{"compound": "InGaO₃", "space_group": "R-3", "system": "(0001) surface plane, 18.6 Å film", "method": "PBEsol+D3(BJ)", "ionization energy [eV]": 6.16}